First-principles data

Calculations on Cu₂SnGeO₆ (space group #146) (at p = 4 GPa) with HSE06 yield a calculated band-gap energy of 0.00 eV.
Calculations on Hg3Zn3SeTe5 (space group P3m1) with r²SCAN yield a length of lattice vector a of 4.420 Å, a cell length c of 21.96 Å, a calculated density of 6.769 g cm⁻³ and an average nearest-neighbor distance of 2.677 Å.